Simulation summary

Q: What does r2SCAN+D3(BJ) give for Ag2RhCl6 (R-3)?
A: The lattice constant a is 6.521 Å and the unit-cell edge length c is 16.32 Å.

Q: What does WC give for the Ti_Ir⁰ defect in ordered Hf0.5Ti0.5Ir2Zn (P4/mmm) (supercell of 32 atoms)?
A: The N(E) within ~0.4 eV of EF is 0.367 states/eV per atom.

Q: What does r²SCAN give for the V_Y⁰ defect (next to 5 Au and 2 Pt) in Au3 Pt1 Y4 (Pmm2) (supercell of 32 atoms)?
A: The N(E) within ~0.4 eV of EF is 0.635 states/eV per atom.

Task: estimate the HSE06 result for the (110) surface of BaNiSb (P213) (9.7 Å film).
Answer: N(E) within ~0.2 eV of EF 0.365 states/eV per atom

Q: What does SevenNet-l3i5 (machine-learned potential) give for the (100) surface of TaNbSn (I4mm) (5.3 Å film)?
A: The surface energy σ is 1.47 J/m^2.

Q: What does HSE06 give for Sc2In2Al2GaN7 (Cm)?
A: The density ρ is 6.031 g/cm^3, the average nearest-neighbor distance is 2.085 Å, the lattice constant a is 9.848 Å, the cell parameter along the b axis is 4.446 Å, the unit-cell edge length c is 6.879 Å and the lattice parameter β (conventional cell) is 98.25 deg.

Q: What does HSE06 give for the V_B⁰ defect in B2 Cr3 (P4/mbm) (30-atom simulation cell, B-rich chemical potentials) (remark: doubtful: it includes the strain energy of another functional's geometry)?
A: The defect formation energy is 1.74 eV.

Task: estimate the PBEsol+D3(BJ) result for the Cs1 La1 Te2 (11-20) surface (R3m) (9.3 Å slab) (remark: doubtful: it includes the strain energy of another functional's geometry).
Answer: surface energy σ 0.64 J/m^2